Within optB86b-vdW, Nb2Se5 [I4/mmm] (at 2 GPa) is found to have a density of states within about 0.2 eV of the Fermi level of 0.508 states/eV per atom.
Within PBEsol, MoTaN [P3m1] (fixed HfMoN cell) is found to have a density of states within about 0.2 eV of the Fermi level of 0.661 states/eV per atom, a mean Fermi velocity of 5.123 10⁵ m/s, a Drude plasma energy (mean over directions) of 6.143 eV, a Drude plasma energy (in the basal plane) of 5.948 eV, a resistivity times mean free path, ρλ (mean over directions) of 7.434 10⁻¹⁶ Ω m² and a resistivity times mean free path, ρλ (in the basal plane) of 7.802 10⁻¹⁶ Ω m².
tellurium [C2/m] was studied in MS2 (remark: doubtful), where its density of states within about 0.2 eV of the Fermi level equals 0.166 states/eV per atom.
Within LDA, Ru3Pt [Pm-3m] (on the lattice of Fe3Pt) is found to have a density of states within about 0.2 eV of the Fermi level of 0.689 states/eV per atom and a mean Fermi velocity of 8.454 10⁵ m/s.
ordered Hf0.8Ti0.2C [Immm] (under biaxial strain of -1.6% in the (100) plane) was studied in r2SCAN, where its density of states within about 0.2 eV of the Fermi level equals 0.122 states/eV per atom, its energy relative to the unstrained cell equals 11.73 meV/atom and its mean in-plane stress, positive in tension equals -9.892 GPa.
tin carbide [P63/mmc] (fixed TiC cell) was studied in PBEsol, where its density of states within about 0.2 eV of the Fermi level equals 0.173 states/eV per atom, its mean Fermi velocity equals 5.585 10⁵ m/s, its elastic constant C11 equals 335.4 GPa, its elastic constant C12 equals 448.7 GPa, its elastic constant C13 equals 291.6 GPa and its elastic constant C33 equals 831.6 GPa.
Within rSCAN, simple cubic tin is found to have a density of states within about 0.2 eV of the Fermi level of 0.550 states/eV per atom.
Within LDA (VWN), a 2D sheet of GaCuAsCl is found to have a density of states within about 0.2 eV of the Fermi level of 0.542 states/eV per atom.
Within revPBE, fcc palladium (at 3 GPa) is found to have a density of states within about 0.2 eV of the Fermi level of 2.151 states/eV per atom and a mean Fermi velocity of 2.918 10⁵ m/s.
NiFe7 [C2/m] (+2% (001) biaxial strain, out-of-plane dimension fixed) was studied in PBE, where its density of states within about 0.2 eV of the Fermi level equals 0.896 states/eV per atom, its spin polarisation near the Fermi level equals 2.60 % and its largest spin moment on one atom equals 2.377 μB.
ordered Hf0.5Ti0.5C [C2/m] (+3.6% (100) biaxial strain, out-of-plane dimension fixed) was studied in r2SCAN, where its density of states within about 0.2 eV of the Fermi level equals 0.133 states/eV per atom and its mean in-plane stress, positive in tension equals 19.20 GPa.
Sn8AuPd [C222] (under biaxial strain of -3% in the (100) plane) was studied in PBE (remark: doubtful), where its density of states within about 0.2 eV of the Fermi level equals 0.429 states/eV per atom and its energy relative to the unstrained cell equals 13.07 meV/atom.
Within optB88-vdW, HgS [P3121] (at 1 GPa) is found to have a density of states within about 0.2 eV of the Fermi level of 0.401 states/eV per atom.
Within PBEsol, a 2D sheet of WNbS2Se2 (biaxially strained in plane by +0.75%) is found to have a density of states within about 0.2 eV of the Fermi level of 0.505 states/eV per atom, an energy relative to the unstrained cell of 1.439 meV/atom and a mean in-plane stress, positive in tension of 1.086 N/m.
Within PBE, BaSnZrNbO6 [F-43m] is found to have a density of states within about 0.2 eV of the Fermi level of 0.340 states/eV per atom.
Within r2SCAN, Lu8Te [P-62m] (-3% uniaxial strain along [11-20]) is found to have a density of states within about 0.2 eV of the Fermi level of 0.837 states/eV per atom, an energy relative to the unstrained cell of 7.289 meV/atom and a uniaxial stress, positive in tension of -2.769 GPa.